- SnGe<sub>7</sub>Se<sub>5</sub>Te<sub>3</sub> (Pm, #6): DFT-LDA (remark: doubtful: it includes the strain energy of another functional's geometry) enthalpy of formation -0.1 eV per atom
- WTi<sub>2</sub>VO<sub>8</sub> (Cmm2, #35): r2SCAN meta-GGA enthalpy of formation -2.9 eV per atom
- Ge<sub>2</sub>SnTiO<sub>6</sub> (P4/mmm, #123): MACE-MPA-0 (machine-learned potential) enthalpy of formation -1.6 eV per atom
- RuNiCu2 (P4/mmm): DFT-LDA (remark: doubtful: it includes the strain energy of another functional's geometry) enthalpy of formation 0.3 eV per atom
- Ti<sub>2</sub>AgAl (P4/mmm, #123): DFT-LDA (remark: doubtful: it includes the strain energy of another functional's geometry) enthalpy of formation -0.2 eV per atom
- KRbInLiCl<sub>6</sub> (F-43m, #216): PBEsol+D3 (remark: doubtful: it includes the strain energy of another functional's geometry) enthalpy of formation -1.9 eV per atom
- VSnS<sub>3</sub>Se (P3m1, #156): DFT-LDA (remark: doubtful: it includes the strain energy of another functional's geometry) enthalpy of formation -0.6 eV per atom
- K<sub>3</sub>FeF<sub>6</sub> (Fm-3m, #225): DFT-LDA (remark: doubtful: it includes the strain energy of another functional's geometry) enthalpy of formation -2.8 eV per atom
- MgGe2TiO5 (P3m1): rVV10 enthalpy of formation -2.0 eV per atom
- CoPtGeSi (Pmn2<sub>1</sub>, #31): DFT (PBEsol) enthalpy of formation -0.5 eV per atom
- MnMoGe<sub>2</sub> (P2<sub>1</sub>, #4): DFT (PBE) enthalpy of formation -0.1 eV per atom
- Hf<sub>2</sub>TiCN<sub>2</sub> (Imm2, #44): LAK (remark: doubtful: it includes the strain energy of another functional's geometry) enthalpy of formation -1.6 eV per atom
- CdZnO<sub>2</sub> (P4mm, #99): optB86b-vdW (remark: doubtful: it includes the strain energy of another functional's geometry) enthalpy of formation -1.0 eV per atom
- CoCu (R-3m, #166): r2SCAN meta-GGA (remark: doubtful: it includes the strain energy of another functional's geometry) enthalpy of formation 0.1 eV per atom
- beta-LiAl (Fd-3m): r2SCAN meta-GGA enthalpy of formation -0.2 eV per atom [experimental value: formation enthalpy -13 kcal/mol, or -0.282 eV/atom (298 K)]
- Zr<sub>3</sub>Al<sub>3</sub>C<sub>5</sub> (P6<sub>3</sub>/mmc, #194): PET-OMAD-S (machine-learned potential) enthalpy of formation -0.6 eV per atom
- In<sub>3</sub>P<sub>2</sub>Sb (P3m1, #156): PBE+D3(BJ) enthalpy of formation -0.1 eV per atom
- WNb<sub>2</sub>CN<sub>2</sub> (I4mm, #107): DFT-LDA (remark: doubtful: it includes the strain energy of another functional's geometry) enthalpy of formation -0.8 eV per atom
- Hf2Ta3N5 (R-3m): revPBE (remark: doubtful: it includes the strain energy of another functional's geometry) enthalpy of formation -1.0 eV per atom
- Ag<sub>3</sub>Cu<sub>3</sub>In<sub>2</sub> (Pm, #6): r2SCAN meta-GGA (remark: doubtful: it includes the strain energy of another functional's geometry) enthalpy of formation 0.0 eV per atom
- Mn3Si (Fm-3m): PET-OMat-S (machine-learned potential) enthalpy of formation -0.4 eV per atom [experimental value: formation enthalpy -25.6 kcal/mol (298 K)]
- KLaTi<sub>2</sub>O<sub>6</sub> (I-42m, #121): DFT (PBE) enthalpy of formation -3.0 eV per atom
- In8N5P3 (P3m1): MS2 (remark: doubtful: it includes the strain energy of another functional's geometry) enthalpy of formation 0.1 eV per atom
- PbZn<sub>5</sub>S<sub>6</sub> (P3m1, #156): revPBE enthalpy of formation -0.7 eV per atom
- SbB<sub>3</sub>N<sub>4</sub> (Imm2, #44): MACE-MPA-0 (machine-learned potential) (remark: doubtful: it includes the strain energy of another functional's geometry) enthalpy of formation -0.1 eV per atom
- Sc<sub>2</sub>YGa<sub>3</sub>N<sub>6</sub> (Cm, #8): MACE-MPA-0 (machine-learned potential) enthalpy of formation -0.9 eV per atom
- Sb<sub>3</sub>Al<sub>3</sub>P<sub>5</sub>As (P3m1, #156): DFT (PBEsol) enthalpy of formation -0.1 eV per atom
- YTi<sub>2</sub>Si<sub>2</sub> (P-3m1, #164): DFT (PBEsol) enthalpy of formation -0.4 eV per atom
- SiO<sub>2</sub> (Pna2<sub>1</sub>, #33): DFT (PBE) enthalpy of formation -2.8 eV per atom [experimental value: SiO2 (phase not stated): formation enthalpy -911 kJ/mol (298 K, crystalline)]
- Sn<sub>3</sub>SSe<sub>5</sub> (P3m1, #156): r²SCAN+rVV10 (remark: doubtful: it includes the strain energy of another functional's geometry) enthalpy of formation -0.5 eV per atom
- Ir<sub>2</sub>Au<sub>2</sub>Ga<sub>3</sub>Al<sub>3</sub> (Pm, #6): DFT-LDA enthalpy of formation -0.5 eV per atom
- SnGe<sub>2</sub>N<sub>4</sub> (Imma, #74): DFT (PBE) enthalpy of formation 0.2 eV per atom